First-principles data

DFT-PBE gives WV [P4/nmm] a density of 13.21 g/cm³, an energy above competing phases of 1 meV/atom, a cohesive energy of 6.95 eV/atom and a states at Fermi level of 0.89 per eV per atom.